We ran r2SCAN on BiTi3N3 (P4/nmm) (no spin) and found that its bulk modulus is 105 GPa. When Sr3PtTe4 (#166) is calculated with r2SCAN, the formation energy is -1.35 eV per atom. We ran r2SCAN on BaPt5In2 (#62) and found that its formation energy is -0.59 eV per atom. When Cu3ZnSi4O12 (#31) is calculated with r2SCAN+U, the volume is 11.7 Å³ per atom. When Ti2NiBe (#59) is calculated with r2SCAN, the bulk modulus is 140 GPa. When Li2Cu3O4 (C2/m) is calculated with r2SCAN+U, the bulk modulus is 130 GPa. When Al4As2Se3 (P1) is calculated with r2SCAN+rVV10, the volume is 24.0 Å³ per atom. When AgTaSb2Te6 (#2) (treated as non-magnetic) is calculated with r2SCAN+rVV10, the volume is 29.5 Å³ per atom.